Calculated properties

Formula & System & Method & Remark & Length of the new Si-O bond in the product [Å] \\
\hline
amorphous SiO$_{2}$ film surface with an areal OH density of 4.1/nm² & reaction OH* + Hacac → acac* + H2O (Hacac = acetylacetone (enol)), 1.45 nm² periodic slab model & r²SCAN+rVV10 & one patch of a glass that a learned potential made; the slab has a lower form & 1.64 \\